## amorphous HfO₂ surface with F at an areal density of 6.7 atoms/nm², surface Hf atom (bonded to 5 O and F, and to N of the adsorbate; 3.3 Å below the adsorbate-free surface's top heavy atom) beside intact adsorbed Hf(NMe2)4, coverage 0.84 per nm²
r2SCAN+rVV10 results
remark: one small patch, and a learned potential made the glass; the surface is metastable, as it has a lower form
shortest bond length Hf-O: 2.01 Å
longest bond length Hf-O: 2.46 Å
bond length Hf-F: 2.13 Å
bond length Hf-N (to the adsorbate): 2.47 Å